First-principles data

According to ωB97X-D3(BJ), gaseous AsN (name: arsenic mononitride) has an E_ZPE of 0.075 eV and an ω_harm of 1210 cm^-1.
According to ωB97X-D3(BJ), gaseous MoCp2⁺ (quartet, cation of: bis(cyclopentadienyl)molybdenum) has an E_ZPE of 4.651 eV.
According to ωB97X-D3(BJ), gaseous ZrClBr (name: bromochlorozirconium) has an E_ZPE of 0.044 eV.
According to ωB97X-D3(BJ), gaseous ReF4⁻ (triplet, anion of: rhenium tetrafluoride) (remark: a ground state's spin is unsure) has an E_ZPE of 0.216 eV, a lowest normal-mode frequency (harmonic) of 176 cm^-1 and a maximum harmonic wavenumber ν̃_max of 656 cm^-1.
At the ωB97X-D3(BJ) level, gaseous CrO2Br2 (name: dibromodioxochromium) shows an E_ZPE of 0.264 eV, a lowest normal-mode frequency (harmonic) of 96 cm^-1 and a maximum harmonic wavenumber ν̃_max of 1165 cm^-1.
At the ωB97X-D3(BJ) level, gaseous BCl2Br⁻ (doublet, anion of: bromodichloroborane) shows an E_ZPE of 0.156 eV.
At the ωB97X-D3(BJ) level, gaseous HfF4(OMe2)⁻ (doublet, anion of: (dimethyl ether)tetrafluorohafnium) (remark: the ion is at best metastable) shows an E_ZPE of 2.415 eV.
According to ωB97X-D3(BJ), gaseous HNO⁻ (doublet, anion of: nitroxyl) has an E_ZPE of 0.348 eV.
According to ωB97X-D3(BJ), gaseous PEt⁺ (doublet, cation of: ethylphosphorus) has an E_ZPE of 1.737 eV, a lowest normal-mode frequency (harmonic) of 344 cm^-1 and a maximum harmonic wavenumber ν̃_max of 3234 cm^-1.
According to ωB97X-D3(BJ), gaseous Mg(OH)(OiPr) (name: hydroxo(isopropoxo)magnesium) has an E_ZPE of 3.009 eV.
According to ωB97X-D3(BJ), gaseous Ir(OH) (name: hydroxoiridium) has an E_ZPE of 0.337 eV.
According to ωB97X-D3(BJ), gaseous HfCp2F⁺ (singlet, cation of: bis(cyclopentadienyl)fluorohafnium) has an E_ZPE of 4.702 eV.
According to ωB97X-D3(BJ), gaseous Ni(NH2)⁺ (triplet, cation of: amidonickel) has an E_ZPE of 0.653 eV.
At the ωB97X-D3(BJ) level, gaseous SiFCl2⁺ (singlet, cation of: dichlorofluorosilyl radical) shows an E_ZPE of 0.196 eV.
According to ωB97X-D3(BJ), gaseous SiH3F (name: fluorosilane) has an E_ZPE of 0.751 eV, a lowest normal-mode frequency (harmonic) of 727 cm^-1 and a maximum harmonic wavenumber ν̃_max of 2280 cm^-1.
At the ωB97X-D3(BJ) level, gaseous Si(SiMe3)F3 (name: trifluoro(trimethylsilyl)silane) shows an E_ZPE of 3.312 eV.